Computed values

- monoclinic In<sub>2</sub>Al<sub>2</sub>P<sub>3</sub>Sb in Pm, monoclinic: MACE-MPA-0 (machine-learned potential) (remark: without LO-TO splitting) highest Γ-point phonon frequency 363 cm-1
- MgCd2S2Se in P3m1: DFT-PBEsol a 4.143 Å, length of lattice vector c 10.16 Å, mass density 4.313 g/cm³, average nearest-neighbor distance ⟨d<sub>NN</sub>⟩ 2.520 Å
- rhombohedral NaLiTa<sub>2</sub>Se<sub>6</sub> in R32, rhombohedral: BLYP E<sub>form</sub> -0.83 eV per atom
- rhombohedral Ba<sub>2</sub>HgB<sub>2</sub>O<sub>6</sub> in R-3m, rhombohedral: HSE06@PBE theoretical energy gap 3.35 eV